DFT results

## amorphous In-Ga-Zn oxide (In:Ga:Zn = 3:2:1), Zn atom (neighbours O at 1.90, 2.05 and 2.08 Å; H at 1.66 Å; nearest metal Zn at 2.81 Å; 1.66 Å from the defect) at an O vacancy holding one H (charge -1; as H on metal; the missing O was bonded to 1 In, 1 Ga and 1 Zn; nearest metals In at 1.9 Å, Ga at 2.0 Å, Zn at 2.4 Å, In at 2.5 Å and Ga at 3.0 Å)
LAK on r²SCAN geometries results
remark: such values missed their lab check; a learned potential made the glass; it may ionize in a larger cell; metals trap two of the electrons, and in HSE06 such forms are almost never as stable as charge +1; includes a lasting rearrangement of the glass
⁶⁷Zn NMR quadrupolar coupling parameter C_Q: 30.1 MHz
EFG tensor asymmetry: 0.46

## amorphous In-Zn oxide (In:Zn = 1:5), Zn atom (bonded to 4 O; 3.52 Å from the defect) at an O vacancy holding two H (charge 0; as two H on metals; the missing O was bonded to 2 In and 2 Zn; nearest metals Zn at 2.1 Å, Zn at 2.1 Å, In at 2.2 Å, In at 2.8 Å and Zn at 3.2 Å)
DFT (r2SCAN) results
remark: such values missed their lab check; a learned potential made the glass
⁶⁷Zn NMR quadrupolar coupling parameter C_Q: -13.5 MHz
EFG tensor asymmetry: 0.31

## amorphous In-Ga-Zn oxide (In:Ga:Zn = 1:4:1), Zn atom (bonded to 4 O; 3.13 Å from the defect) at an O vacancy holding one H (charge -1; as H on metal; the missing O was bonded to 1 In, 1 Ga and 1 Zn; nearest metals Zn at 2.2 Å, Ga at 2.2 Å, In at 2.5 Å, Ga at 2.8 Å and Zn at 3.1 Å)
DFT (r2SCAN) results
remark: such values missed their lab check; a learned potential made the glass; it may ionize in a larger cell; metals trap two of the electrons, and in HSE06 such forms are almost never as stable as charge +1
⁶⁷Zn NMR quadrupolar coupling parameter C_Q: -17.6 MHz
EFG tensor asymmetry: 0.26

## amorphous In-Ga-Zn oxide (In:Ga:Zn = 1:2:1), Zn atom (bonded to 4 O; 3.43 Å from the defect) at interstitial H (charge +1; as a hydroxyl; nearest metals Zn at 2.3 Å, In at 2.4 Å, Ga at 2.6 Å, In at 2.6 Å and Ga at 2.8 Å)
HSE06 on r²SCAN geometries results
remark: such values missed their lab check; a learned potential made the glass
⁶⁷Zn NMR quadrupolar coupling parameter C_Q: 24.5 MHz

## amorphous Ga-Zn oxide (Ga:Zn = 1:5), Zn atom (bonded to 4 O at 1.87 to 2.08 Å), defect-free, quenched sample 4
LAK on r²SCAN geometries results
remark: such values missed their lab check; a learned potential made the glass
⁶⁷Zn NMR quadrupolar coupling parameter C_Q: -27.7 MHz

## indium zinc oxide (amorphous, 1 In per 3 Zn), Zn atom (bonded to 3 O; to 4 O without the defect; 2.78 Å from the defect) at an O vacancy (charge 0; the missing O was bonded to 1 In and 3 Zn; nearest metals Zn at 1.8 Å, Zn at 1.9 Å, In at 2.2 Å, Zn at 2.8 Å and Zn at 3.4 Å)
LAK on r²SCAN geometries results
remark: such values missed their lab check; a learned potential made the glass
⁶⁷Zn NMR quadrupolar coupling parameter C_Q: 54.6 MHz

## amorphous In-Zn oxide (In:Zn = 1:1), Zn atom (bonded to 4 O at 1.89 to 2.00 Å), defect-free, quenched sample 7
r²SCAN with semicore states results
remark: such values missed their lab check; a learned potential made the glass
⁶⁷Zn NMR quadrupolar coupling parameter C_Q: -21.9 MHz

## amorphous In-Zn oxide (In:Zn = 2:1), Zn atom (bonded to 4 O at 1.91 to 2.03 Å), defect-free, quenched sample 8
r²SCAN with semicore states results
remark: such values missed their lab check; a learned potential made the glass
⁶⁷Zn NMR quadrupolar coupling parameter C_Q: 22.0 MHz

## gallium zinc oxide (amorphous, 1 Ga per 1 Zn), Zn atom (bonded to 3 O and 1 H; to 4 O without the defect; 1.67 Å from the defect) at interstitial H (charge -1; as H on metal; nearest metals Zn at 1.6 Å, Zn at 1.7 Å, Ga at 2.8 Å, Ga at 3.3 Å and Zn at 3.4 Å)
LAK on r²SCAN geometries results
remark: such values missed their lab check; a learned potential made the glass; usually not the lowest form at this charge; includes a lasting rearrangement of the glass; the sign means little, as η is near 1
⁶⁷Zn NMR quadrupolar coupling parameter C_Q: 20.8 MHz

## a-InGaZnO (In:Ga:Zn = 1:1:4), Zn atom (bonded to 3 O and 1 H; to 4 O without the defect; 1.43 Å from the defect) at an O vacancy holding one H (charge -1; as H on metal; the missing O was bonded to 1 Ga and 2 Zn; nearest metals Zn at 1.4 Å, Ga at 1.8 Å, Zn at 2.0 Å, Zn at 3.4 Å and In at 3.6 Å)
DFT (r2SCAN) results
remark: such values missed their lab check; a learned potential made the glass; it may ionize in a larger cell; metals trap two of the electrons, and in HSE06 such forms are almost never as stable as charge +1
⁶⁷Zn NMR quadrupolar coupling parameter C_Q: 26.2 MHz
EFG tensor asymmetry: 0.66

## amorphous InGaZnO4 (cooled at 270 K/ps), Zn atom (bonded to 4 O; 3.18 Å from the defect) at interstitial H (charge +1; as a hydroxyl; nearest metals Zn at 2.3 Å, Zn at 2.6 Å, In at 2.7 Å, Ga at 2.7 Å and Zn at 2.7 Å)
LAK on r²SCAN geometries results
remark: such values missed their lab check; a learned potential made the glass
⁶⁷Zn NMR quadrupolar coupling parameter C_Q: 26.3 MHz

## amorphous In-Ga-Zn oxide (In:Ga:Zn = 1:3:2), Zn atom (bonded to 5 O; to 4 O without the defect; 2.55 Å from the defect) at interstitial H (charge -1; as a hydroxyl; nearest metals Ga at 2.5 Å, Zn at 2.5 Å, Zn at 2.6 Å, Ga at 2.7 Å and In at 2.9 Å)
LAK on r²SCAN geometries results
remark: such values missed their lab check; a learned potential made the glass; metals trap two of the electrons, and in HSE06 such forms are almost never as stable as charge +1; includes a lasting rearrangement of the glass
⁶⁷Zn NMR quadrupolar coupling parameter C_Q: -17.1 MHz